First-principles data

C14H24Ag2F4O4S4 in #2; r2SCAN+rVV10; gap slope with pressure -139 meV/GPa; calculated gap slope with log volume 2.21 eV; calculated least direct gap slope with log volume 2.05 eV; hydrostatic bulk modulus 15.9 GPa
C2H5Cl in P21/c; r2SCAN+rVV10; gap slope with pressure -112 meV/GPa; calculated gap slope with log volume 1.01 eV; calculated least direct gap slope with log volume 0.84 eV; hydrostatic bulk modulus 9.0 GPa
BaSO4 in #62; DFT-r2SCAN; gap slope with pressure 103 meV/GPa; calculated gap slope with log volume -6.01 eV; calculated least direct gap slope with log volume -5.71 eV; hydrostatic bulk modulus 58.4 GPa; vs expt.: bulk modulus = 54.5 GPa (barite, adiabatic)
FeCsF4 in #51; r2SCAN+U; gap slope with pressure -15.0 meV/GPa; calculated gap slope with log volume 0.70 eV; calculated least direct gap slope with log volume 0.70 eV; log moment slope with log volume 0.02; hydrostatic bulk modulus 46.4 GPa
SrO3 in #41; DFT-r2SCAN; gap slope with pressure 9.6 meV/GPa; calculated gap slope with log volume -0.59 eV; calculated least direct gap slope with log volume -0.59 eV; hydrostatic bulk modulus 61.5 GPa
GeSiO4 in #152; DFT-r2SCAN; gap slope with pressure 53.5 meV/GPa; calculated gap slope with log volume -2.25 eV; calculated least direct gap slope with log volume -2.51 eV; hydrostatic bulk modulus 42.1 GPa
IrF4 in #19; DFT-r2SCAN; gap slope with pressure 6.1 meV/GPa; calculated gap slope with log volume -0.27 eV; calculated least direct gap slope with log volume -0.27 eV; log moment slope with log volume 0.03; hydrostatic bulk modulus 44.5 GPa
Cr2O3 in Ia-3; r2SCAN+U; gap slope with pressure 4.0 meV/GPa; calculated gap slope with log volume -0.88 eV; calculated least direct gap slope with log volume -1.22 eV; log moment slope with log volume 0.17; hydrostatic bulk modulus 219 GPa; vs expt.: Cr2O3 (eskolaite (corundum), R-3c): bulk modulus = 238 GPa (298 K, isothermal, K' fixed at 4)
Gd2V2O7 in Fd-3m; r2SCAN+U; gap slope with pressure -2.0 meV/GPa; calculated gap slope with log volume 0.41 eV; calculated least direct gap slope with log volume 0.03 eV; log moment slope with log volume 0.10; hydrostatic bulk modulus 208 GPa
β-AlCaF5; DFT-r2SCAN; gap slope with pressure 90.0 meV/GPa; calculated gap slope with log volume -6.12 eV; calculated least direct gap slope with log volume -6.12 eV; hydrostatic bulk modulus 68.0 GPa
Cu6As4S9 in #1; DFT-r2SCAN; gap slope with pressure -35.2 meV/GPa; calculated gap slope with log volume 2.29 eV; calculated least direct gap slope with log volume 2.53 eV; hydrostatic bulk modulus 65.2 GPa
BiSr4O7 in #4; DFT-r2SCAN; gap slope with pressure 1.6 meV/GPa; calculated gap slope with log volume -0.14 eV; calculated least direct gap slope with log volume -0.14 eV; log moment slope with log volume 0.05; hydrostatic bulk modulus 84.8 GPa